Computed values

wurtzite AlN (P63mc), Be on Al's site next to Sc on Al's site, charge 0, spin 1/2, about C1 symmetry, nucleus: Al with 4 N at 1.86 to 1.89 Å, 1.89 Å from the atom with the most spin | r2SCAN on HSE06 geometries (remark: the isotropic part lacks core polarization) | ²⁷Al isotropic hyperfine coupling constant -26.7 MHz | b(²⁷Al) = (A∥ − A_iso)/2 0.76 MHz
theta-aluminium oxide (C2/m), vacancy–gallium defect pair (v_Al–Ga_Al), charge -2, spin 1/2, on the Al site with 4 O at a mean 1.77 Å and the Al site with 4 O at a mean 1.77 Å, about C1 symmetry, nucleus: Al with 6 O at 1.84 to 2.05 Å, 1.89 Å from the atom with the most spin | PBEsol on HSE06 geometries (remark: the isotropic part lacks core polarization) | ²⁷Al isotropic hyperfine coupling constant -23.0 MHz | b(²⁷Al) = (A∥ − A_iso)/2 0.96 MHz